Calculated properties

hydrogenated amorphous silicon nitride (SiN:H) with 20% H (modelled as Si44N62H26), reaction Si-H + H2O → Si-OH + H2 of one molecule with one Si-H bond, at one 1.48 Å bond picked for a low transition state, with the attacked Si bonded to 1 H and 3 N, and the leaving H to 1 Si, before the molecule comes; r2SCAN+rVV10 (remark: the glass is a bond-switching model); Bader charge on Si at the site of attack 3.00 e; QTAIM charge of the leaving H atom -0.68 e
single layer of In2S3 adopting an α-In2Se3-type lattice, +2% in-plane biaxial strain, relaxed starting from a polar phase, metal coordination number 4 in the lower sublayer and 6 in the upper; GGA-PBEsol (remark: not checked against measurements); valence-band maximum (VBM) vs. vacuum above the slab -7.097 eV; energy of the conduction band bottom with the top-side vacuum level set to zero -6.008 eV